Calculated properties

- alpha-SnSe [Pnma]: r2SCAN+rVV10 shear modulus μ 20 GPa, E 48 GPa; vs experiment: shear modulus = 9.7 GPa (ultrasonic pulse echo), Young's modulus = 39 GPa (α)
- V2ScAgTe4 [P2_1/m]: r2SCAN meta-GGA shear modulus μ 27 GPa, E 67 GPa
- K3SbS3 [P2_13]: r2SCAN+rVV10 shear modulus μ 11 GPa, E 27 GPa
- Ru2BeSi [Fm-3m]: r2SCAN meta-GGA shear modulus μ 138 GPa, E 353 GPa